crystal	symmetry	case	measured	functional	remark	calculated electronic band gap [eV]
tetragonal CsF2O10RbTa4	I-4m2	-	-	HSE	-	5.15
NiAs-type MgS	P63/mmc	-	-	HSE	-	4.46
rock-salt SrO	Fm-3m	start: r²SCAN	band gap 5.8 eV	GW (G0W0 from r2SCAN)	-	5.62
CsBa3I6	P21/m	-	-	HSE	-	0.55
orthorhombic CaO11Ti5	Pnma	-	-	HSE	-	4.17
rhombohedral bismuth indate	R-3	-	-	r2SCAN+rVV10	-	2.67
Sn2GeO6	Pbcn	-	-	r²SCAN	-	2.18
rhombohedral tin sesquioxide	R-3	-	-	HSE	-	3.21
monoclinic O5SSi3	C2/m	-	-	HSE	-	5.73
monoclinic potassium wolframate	C2/m	start: r²SCAN	-	GW (G0W0 from r2SCAN)	-	7.33
triclinic beryllium fluoride	P-1	-	-	HSE	-	10.44
orthorhombic AlF3KO3Ta	Ima2	-	-	HSE	-	6.54
trigonal C9FSi9	P-3m1	-	-	HSE	-	2.21
monoclinic Al4Ga2O9	C2/m	-	-	HSE	-	5.43
bixbyite-type N2OZr2	Ibca	-	-	DD-r2SCANH with spin-orbit coupling	-	2.93
monoclinic Mg25Se27Sn	Cm	-	-	HSE	-	1.63
orthorhombic Cl5LaTl2	Pnma	-	-	HSE	-	4.26
tetragonal Mg5O8Zn3	P4/mmm	-	-	HSE	-	3.92
tetragonal Hg2MgSe4Zn	I-4	-	-	G0W0 with spin-orbit coupling	-	1.45
orthorhombic Ag2Ca5Pd24Tl	Cmmm	-	-	r²SCAN	-	0.00
orthorhombic bismuth metasilicate	Cmc21	-	-	DD-r2SCANH with spin-orbit coupling	-	4.48
monoclinic InNaO3Si	Cc	-	-	HSE	-	1.70
monoclinic O48SSi22Tc	C2	-	-	HSE	-	2.80
orthorhombic Cl3Dy2N	Pbcn	-	-	r2SCAN+rVV10	4f levels left out	4.12